Calculated properties

Cu₂PO₄ in I-42m / r2SCAN / formation energy: -1.5 eV per atom
NiAlBO₄ in Imma / r²SCAN+U / volume: 8 Å³ per atom
Li₂NiGa₄ in P4/mmm, element: Li / derived from the filling of voids (a learned potential's choice of filling) / capacity on filling it with Li: 75 mAh/g
ZrPtGe in Pnma / PBE / bulk modulus: 170 GPa
LiSr₄CuO₄(CO₃)₂ in I-42m / r2SCAN / net magnetic moment: 0.0 μB per atom
K₃Ni₂O₅ in P-1 / r²SCAN+U / largest atomic moment: 1.22 μB / magnetisation: 0.00 T / lead of parallel spins over the best other order: -16 meV per magnetic atom
TlTaN2Br6 in Cm / r²SCAN+rVV10 / calculated band gap: 2.1 eV
TlBiCu₂O₄ in Imm2, element: Cu / r²SCAN+U+V (U and V by linear response) / largest moment of an atom by r2SCAN+U+V: 0.72 μB
K₂CoPdF₆ in P4/mmm, element: Pd / PBEsol+U+V (U and V by linear response) / largest moment of an atom by PBEsol+U+V: 2.58 μB
Cu(NO₃)₂ in P2₁/c / r2SCAN / formation energy: -0.3 eV per atom [measured: Cu(NO3)2 (phase not stated): formation enthalpy -303 kJ/mol (298 K)]
Y₂ScCu₃Al₃ in Amm2 / r2SCAN / volume: 18 Å³ per atom
ScNi3Rh3B3 in P63mc / r2SCAN / formation energy: -0.5 eV per atom
CeYSc₂O₆ in Pmc2₁ / r²SCAN+U / calculated least direct gap: 1.66 eV
CuAl₂PN₄ in I-4 / r2SCAN / formation energy: -0.9 eV per atom
La₃Ti₄O₁₂ in Amm2 / r2SCAN / formation energy: -3.6 eV per atom
CsPt₂Se₂ in R-3m / HSEsol / net magnetic moment: 0.0 μB per atom
K₂EuNbO₄S in P4/nmm / r2SCAN / net magnetic moment: 0.0 μB per atom
Os₂TiGe in Fm-3m / r2SCAN / bulk modulus: 279 GPa
Cd₂P₂Se₆ in R-3 / r²SCAN+rVV10 / density: 5.09 g/cm³ / energy above competing phases: -88 meV/atom / cohesive energy: 3.01 eV/atom [measured: density 5.12 g/cm³ (rhombohedral, experimental density)]
LaMn2TaO6 in P42/n / r2SCAN / net magnetic moment: 0.0 μB per atom
LiTcO₄ in P2/c / r2SCAN / density: 4.25 g/cm³ / cohesive energy: 4.90 eV/atom
Rb₂InGaH₄ in Pmma / r2SCAN / net magnetic moment: 0.0 μB per atom
Ca2AuBi in P21/m / r2SCAN / formation energy: -1.0 eV per atom
LiCaAs in Pnma / r²SCAN+rVV10 / bulk modulus: 23 GPa